Calculated properties

| formula | symmetry | case | functional | remark | result |
|---|---|---|---|---|---|
| a-Si₃N₄ with 4.3 NH₂/nm² and 4.3 NH/nm² | - | reaction [C2H3O2]* + RuCpEt(CO)2 → [C2H3O2]Ru(C5H5)Et(CO)* + CO (RuCpEt(CO)2 = dicarbonyl(cyclopentadienyl)(ethyl)ruthenium) at a full inhibitor layer of acetic acid (bound by AcOH + NH2* → C2H3O2* + NH3; 4.3 per nm²), lateral cell area: 1.16 nm² | rev-vdW-DF2//r²SCAN+rVV10 | not checked against measurements; its edge-sharing tetrahedra may be unusually reactive; one patch of a glass that a learned potential made; the separated products may be too high; the slab has a lower form | reaction energy from the separated reactants to the separated products 1.32 eV |
| Ni(CH3CH(CH3)NCHCHNC(CH3)CH3) adsorbed on Al/Ni-terminated NiAl(110) | - | - | optB88-vdW//rev-vdW-DF2 | the same calculation in rev-vdW-DF2 missed its lab check | E_form using solid Ni and CH₄, NH₃ and H₂ gases as references 7.01 eV |
| Ge-H cleavage reaction between F⁻(aq) and the Ge(SiH₃)(OH)₂-H cluster model of SiGe | - | associative pathway, 3 additional explicit waters, etchant concentration 1 mol/L | PBE0-D3(BJ)/SMD//B3LYP-D4 | this method missed its lab check; ωB97M-V's barriers for Ge and SiGe are far above those from measured etch rates | activation free energy at 25 °C (largest rise from the reactants or any earlier minimum) 125.1 kJ mol⁻¹; log10 of the reaction rate per bond in 1/s from the Eyring equation at 25 °C with 1 M etchant -9.1 |
| rutile (TiO₂) | - | Sb substituting for Ti | DD-RSH-CAM | this method missed its lab check on levels | full width at half maximum of the emission band at 300 K for hole capture at charge 0 0.69 eV |
| reaction Cu(hfac)(vtms)(g) + 3/2 [AlCl3]2(g) + 7/2 H2(g) → CuAl2(s) + Al(hfac)Cl2(g) + vtms(g) + 7 HCl(g) | - | hfac: hexafluoroacetylacetonate, vtms: vinyltrimethylsilane, SiC5H12 | RPBE//rev-vdW-DF2 | this method missed its lab check, putting depositions too far uphill | electronic energy of reaction 5.84 eV; reaction free energy ΔG(T = 200 °C, pi = 1 bar for each gas) 3.54 eV; reaction free energy ΔG(T = 300 °C, pi = 1 bar for each gas) 3.07 eV; reaction free energy ΔG(T = 400 °C, pi = 1 bar for each gas) 2.61 eV |
| monoclinic HfO₂(-111) hydroxylated to 2.3 bridged and 2.3 terminal OH groups/nm² | - | surface O atom (bonded to H and 2 Hf; 0.3 Å below the adsorbate-free surface's top heavy atom) beside the adsorbed product of the step O-H* + Hf(OtBu)4 → O-Hf(OtBu)3* + tBuOH, adsorbate coverage of 0.76 per nm² | r²SCAN on r²SCAN+rVV10 geometries | the product may have lower forms | Bader effective charge of oxygen in the ground state -1.29 e; Bader charge on O in the core-hole state, including the charge of the hole -0.86 e |
| amorphous In-Ga-Zn oxide (In:Ga:Zn = 1:1:2) | - | Zn atom (neighbours O at 1.88, 1.91 and 1.97 Å; nearest metal Ga at 2.88 Å; 2.0 Å from the defect) at an O vacancy (charge +1; the missing O was bonded to 1 Ga and 3 Zn; nearest metals Ga at 1.6 Å, Zn at 2.0 Å, Zn at 2.1 Å, Zn at 2.3 Å and Zn at 3.3 Å) | HSE06 on r²SCAN geometries | a learned potential made the glass; this form is never the stable one in HSE06 | Ns↑ − Ns↓ in the atom's PAW sphere 0.006 electrons; on-site p spin magnetisation within the PAW radius 0.018 electrons; spin-up minus spin-down d occupation in the atom's PAW sphere 0.016 electrons |
| solution-phase Si–Br scission by HF (halogen-etched silicon model cluster Si(SiH₃)₃–Br, water as solvent) | - | 1 further explicit water, etchant at 1 mol/L, associative path | DLPNO-CCSD(T)/CBS//B3LYP-D4 plus ωB97M-V/SMD solvation | this method missed its lab check | ΔG of the reactant complex vs. separated reactants (25 °C) 34.8 kJ mol⁻¹; free energy of TS1 (Si–F formation with H transfer) relative to the isolated reactants at 25 °C 50.3 kJ mol⁻¹; free energy ΔG of the reaction intermediate referenced to infinitely separated reactants (adduct, 25 °C) 46.7 kJ mol⁻¹; free energy of the product complex with respect to the isolated reactants at 25 °C 35.4 kJ mol⁻¹ |
| pristine Ru(0001) | - | reaction Ta(NtBu)(NMe2)3 → Ta(NMe2)3* + NtBu* (Ta(NtBu)(NMe2)3 = (tert-butylimido)tris(dimethylamido)tantalum), lateral cell area: 1.01 nm² | RPBE//r²SCAN+rVV10 | not checked against measurements | final-state energy with products adsorbed, relative to reactants at infinite separation 1.02 eV |
| 4H-SiC | P63mc | Be on C's site, 4H polytype, quasi-cubic (k) C site, charge -2, no free-carrier scattering, 1e20 defects/cm³, averaged over directions | PBEsol (partly with r²SCAN force constants) + T-matrix and Boltzmann transport | the same calculation in r2SCAN missed its lab check on dopants that give free carriers; the defect's scattering is probably a little low; the change in the bonds probably reaches beyond the atoms calculated | lattice thermal conductivity at 300 K with a boundary scattering length of 20 nm 24.5 W/(m·K); lattice thermal conductivity at 300 K with a boundary scattering length of 100 nm 55.2 W/(m·K); lattice thermal conductivity at 300 K with a boundary scattering length of 1000 nm 121 W/(m·K) |
| gaseous tris(isopropylcyclopentadienyl)lanthanum (La(iPrCp)3) | - | C atom (bonded to 3 C and La; one of 3 alike), isolated gas-phase molecule | r²SCAN ΔSCF on r²SCAN+rVV10 geometries | its lab check passed, but lacked some of these elements | C 1s core ionization energy (vacuum-level reference, calibrated using one measured peak) 289.38 eV; C 1s core-level shift with respect to C bound to 4 H atoms in gaseous CH₄ -1.47 eV; initial-state contribution to the C 1s core-level shift relative to C bonded to 4 H in gas-phase CH₄ 0.50 eV; electronic relaxation part of the carbon 1s XPS shift, referenced to C attached to 4 H in CH₄ vapour -1.97 eV |
| gas-phase dissociative ionization e⁻ + HfCpF → HfF + Cp⁺ + 2 e⁻ | - | - | B2GP-PLYP-D3(BJ)//ωB97X-D3(BJ) | not checked against measurements | reaction threshold energy from thermochemistry at 0 K 12.58 eV |
| amorphous indium gallium zinc oxide with an atomic ratio of In:Ga:Zn = 5:1:6 | - | H atom (neighbours Zn at 1.75 Å (which has 3 O), Zn at 1.80 Å (4 O); nearest O at 2.55 and 2.75 Å) at interstitial H (charge -1; as H on metal; nearest metals Zn at 1.7 Å, Zn at 1.8 Å, Zn at 2.7 Å, Zn at 3.1 Å and Zn at 3.2 Å) | HSE06 on r²SCAN geometries | such values missed their lab check, which had only other elements; a learned potential made the glass; usually not the lowest form at this charge; the sign means little, as η is near 1 | ²H C_Q -0.033 MHz; EFG tensor asymmetry 0.95 |
| O-deficient site (V_O) with added H close to the a-Al₂O₃/a-SiO₂ interface | - | a-Al₂O₃ side of interface 1, d = 0.6 Å | TASK | one site in one model; a metastable level in HSE06; the passivant doesn't stay bonded at the defect; includes a wider rearrangement of the stack; an unsure charge correction; its depth differs with its charge; the same calculation in HSE06 missed its lab check | defect level (+3/+2) above EV of a-Al₂O₃ 3.47 eV |
| isolated Mg⁰–Ni⁰ atom pair | - | lowest electronic state found, unrestricted calculation | scalar-relativistic r²SCAN | - | ⟨S**2⟩ at r = 1.6 Å 0.00; ⟨S**2⟩ at r = 1.8 Å 2.04; ⟨S**2⟩ at r = 2 Å 2.05; ⟨S**2⟩ at r = 2.2 Å 2.05 |
| gaseous TiF3(OH) | - | name: trifluoro(hydroxo)titanium | ωB97M-V without VV10//ωB97X-D3(BJ) | - | dipole moment 2.42 D |
| pyridine adsorbed on bare Si(100), with buckled dimers (p(2×2)) | - | molecularly adsorbed at 0.85 per nm² | rev-vdW-DF2//r²SCAN+rVV10 | the same calculation in r2SCAN+rVV10 missed its lab check | E_ads (negative for stable adsorption) -1.82 eV |
| amorphous indium gallium zinc oxide with an atomic ratio of In:Ga:Zn = 4:1:1 | - | O atom (of a hydroxyl; neighbours In at 2.12 Å (which has 6 O), In at 2.20 Å (6 O), In at 2.38 Å (6 O); H at 0.984 Å; 0.98 Å from the defect) at interstitial H (charge +1; as a hydroxyl; nearest metals In at 2.7 Å, In at 2.7 Å, In at 2.8 Å, In at 3.0 Å and In at 3.1 Å) | HSE06 on r²SCAN geometries | such values missed their lab check; a learned potential made the glass; the structure isn't a minimum in HSE06; includes a lasting rearrangement of the glass | ¹⁷O QCC (C_Q) -5.55 MHz; EFG tensor asymmetry 0.21 |
| Ru-Al compound RuAl | Pm-3m, No. 221 | S randomly substituted for Al, 2.8 defects per 100 lattice sites, i.e. 6% of the Al sublattice | r²SCAN on PBEsol geometries | - | approximate relative contribution of ruthenium to the PDOS at EF 100 %; approximate relative contribution of aluminum to the PDOS at EF 0.0 %; approximate relative contribution of sulfur to the PDOS at EF 0.0 % |
| C₂H₂ adsorbed on CoAl(110) exposing both Al and Co atoms | - | - | RPBE//rev-vdW-DF2 | the same calculation in rev-vdW-DF2 missed its lab check on binding energies | harmonic-oscillator adsorption free energy at 10 Pa, 200 °C -1.05 eV; harmonic-oscillator adsorption free energy at 10 Pa, 300 °C -0.79 eV; harmonic-oscillator adsorption free energy at 10 Pa, 400 °C -0.54 eV |
| an adlayer of NH2 on Si-terminated HfSi(210) (axes b < c < a) | - | 1.07 nm² cell | optB88-vdW//rev-vdW-DF2 | not checked against measurements; the surface itself rearranges; at best metastable in rev-vdW-DF2 | E_f per adsorbate at 13.1 nm⁻² (average, referenced to NH₃(g) and H₂(g)) -0.33 eV |
| BPSG dielectric containing three boron and two phosphorus atoms per 14 silicon atoms (represented by Si₂₈B₆P₄O₇₅) | - | one N2 molecule, min.-energy site, 1 cell, d(center–nearest atom) = 3.13 Å in pristine glass, min. contact d(N···O) = 2.96 Å | r²SCAN on r²SCAN+rVV10 geometries | not checked against measurements; the glass is a bond-switching model | E(host + dissolved gas) − E(host) − E(free gas) -0.06 eV |
| clean (0001) face of Al₂O₃ in the alpha phase | - | surface Al atom (bonded to 3 O, and to C of the adsorbate; 0.7 Å above the adsorbate-free surface's top heavy atom) beside reacted SiMe3F (split into C2H6FSi (on Al and O) and CH3 (on Al)), adsorbate coverage of 0.73 per nm² | r²SCAN on r²SCAN+rVV10 geometries | other products may be lower | Bader effective charge of aluminum in the ground state 2.43 e; Bader charge on Al in the core-hole state, including the charge of the hole 2.78 e |
| a Si dangling bond (backed by three O) near the interface of SiO2 on Si0.75Ge0.25(001) strained to Si | - | 3.6 Å into the amorphous SiO2 from interface 2 | HISS | one site in one model; the same calculation in HSE06 missed its lab check | trap energy ET − EV for the +1/0 transition, with respect to the Si₀.₇₅Ge₀.₂₅ valence band 0.01 eV |